TaW4Mo5 (space group P4/mmm), (110) surface, 8.9 Å film | PET-OMAD-S (machine-learned potential) | surface energy per unit area 3.2 J/m^2
HfCu4Al (space group F-43m), Ag substituting for Cu, 1 in 16 | DFT (PBEsol) | substitution energy E$_{sub}$ 0.7 eV
Si$_2$CGe (space group Pmc2$_1$, no. 26), neutral vacancy on the C sublattice (site 2 of 2), 32-atom supercell | DFT-LDA | DOS near E$_F$ (about ±0.4 eV) 0.167 states/eV per atom
Rh2O3(II)-type gallium sesquioxide(100) slab, film thickness 14.7 Å | HSE06 hybrid DFT | E$_{vac}$ − E$_{VBM}$ 7.5 eV
NaF3 (space group R-3m), (11-20) surface, 7.4 Å film | HSE06 hybrid DFT | E$_{vac}$ − E$_{VBM}$ 9.5 eV
ZnAlSbTe (space group R3m, no. 160) | DFT-LDA | calculated direct gap E$_g$,dir 0.983 eV
Ta2Ru3In (space group P4/mmm), neutral Ta vacancy, 24-atom cell, from the pure elements | r²SCAN+SOC | energy of formation 1.7 eV
V$_2$SiN$_2$S$_2$(11$\bar{2}$0) slab (space group P$\bar{6}$m2, no. 187), film thickness 7.5 Å | LDA+U (remark: doubtful: it includes the strain energy of another functional's geometry) | surface energy per unit area 1.9 J/m^2
Hf5Si3 (space group P63/mcm), Sb substituting for Hf (15-fold site), 1 in 20 | r2SCAN meta-GGA | substitution energy E$_{sub}$ 3.2 eV
ScInGa2N4 (space group R-3m), neutral Sc vacancy, 32-atom cell | WC (remark: doubtful: the moment doesn't fit the electron count, so bands are partly filled on this k-mesh) | total magnetic moment per cell 2.218 μ_B | max. atomic spin moment m$_s$ 0.181 μ_B
Ta3PbS6 (space group P63/mcm), neutral Pb-on-S antisite, 40-atom cell, from the pure elements | SOGGA (remark: doubtful: it includes the strain energy of another functional's geometry) | energy of formation 3.5 eV
Ba$_2$PtCu(11$\bar{2}$0) slab (space group R3m, no. 160), film thickness 6.7 Å | HSE06 hybrid DFT | calculated band gap 0.0 eV
Sr$_2$PbSnO$_6$ (space group P2$_1$/c, no. 14), Bi substituting for Pb, substituted fraction x = 1/4 | WC (remark: doubtful) | calculated widest DOS gap near the Fermi level E$_F$ 0.948 eV
SrZn$_2$As$_2$(101) slab (space group I4/mmm, no. 139), film thickness 11.5 Å | r2SCAN meta-GGA | surface energy per unit area 0.6 J/m^2
Zr$_3$VTe$_8$ (space group R$\bar{3}$m, no. 166), sheet, 1-layer slab | r²SCAN+D3(BJ) | calculated band gap 0.0 eV
AgCl (space group R3m), (11-20) surface, 8.4 Å film | PET-MAD-S 1.6 (machine-learned potential) (remark: doubtful: the cells may differ in a second way, such as a distortion that only some of them made, so their differences needn't come from the stated change) | surface energy per unit area 0.1 J/m^2